Computed values

With HSE, we obtain for SbNO [I2_12_12_1] an electron band mass of 0.46 m0.
Calculations on MgLa2O4 [Cmce] with HSE yield an electron band mass of 1.01 m0.
Calculations on Ga3Al3Sb2PAs3 [Cm] (uniaxially strained by +1.5% along [100]) with r²SCAN yield an electron band mass of 0.24 m0.
With GGA-PBEsol, we obtain for H4SnNBr3 [R3] an electron band mass of 0.33 m0.
With r²SCAN, we obtain for RbIBr [Cm] (in the unit cell of CsIBr) (remark: doubtful) an electron band mass of 0.91 m0.
With r2SCAN+D3(BJ), we obtain for SiP2O6F2 [P-3] an electron band mass of 0.54 m0.
Calculations on B2S2O9 [C2] (pressure: 1.5 GPa) with PBEsol+D3(BJ) yield an electron band mass of 0.85 m0.
Calculations on Na2CdGeSe3Te [Cm] with r²SCAN yield an electron band mass of 0.19 m0.
With DFT-LDA, we obtain for C14H8N2Se3 [Pca2_1] (pressure: 4 GPa) an electron band mass of 2.48 m0.
With HSE06+D3(BJ), we obtain for C4H6I2N2Zn [Cmcm] (pressure: 2 GPa) an electron band mass of 1.00 m0.
With SCAN+rVV10, we obtain for CsAcS2 [P6_3/mmc] an electron band mass of 0.56 m0.
Calculations on BeCN2 [I-42d] (+1.5% biaxial strain in (001), no Poisson relaxation) with HSE yield an electron band mass of 0.85 m0.
With GGA-PBEsol, we obtain for Ca3Sc2O6 [I4/mmm] an electron band mass of 1.49 m0.
Calculations on Mg2SnO4 [C2/m] (+1.5% [100] uniaxial strain, lateral dimensions fixed) with MVS yield an electron band mass of 0.33 m0.
With r²SCAN, we obtain for BaCF [C2/m] ([100]–[010] shear strain: +3%) an electron band mass of 0.88 m0.
With SCAN, we obtain for Si3Ge4 [C2/m] (at 1 GPa) (remark: doubtful) an electron band mass of 0.26 m0.
Calculations on Ne [Fm-3m] with r2SCAN+D3(BJ) yield an electron band mass of 0.76 m0. In experiments on Ne (solid, Fm-3m), the electron mass is 0.5 m_e (from Wannier series of methyl iodide impurity, impurity absorption spectra).
Calculations on Cd3MgS2Te2 [R3m] with HISS+SOC yield an electron band mass of 0.17 m0.
Calculations on chalcopyrite MgSiP2 (uniaxially strained by -1.5% along [110]) with LAK yield an electron band mass of 0.36 m0.
With rVV10, we obtain for C9H6CrO3 [P2_1/m] (pressure: 3 GPa) an electron band mass of 2.16 m0.
With SG4, we obtain for Zn4SeTe2S [Cm] (+1.6% [001] uniaxial strain, lateral dimensions fixed) an electron band mass of 0.11 m0.
Calculations on CTe2 [P4_2/mnm] with rVV10 yield an electron band mass of 0.57 m0.
With WC, we obtain for LiAg2InCl6 [R3] an electron band mass of 0.42 m0.
Calculations on Cu2ZrSe2Te [Imm2] with r2SCAN+rVV10 (remark: doubtful) yield an electron band mass of 1.07 m0.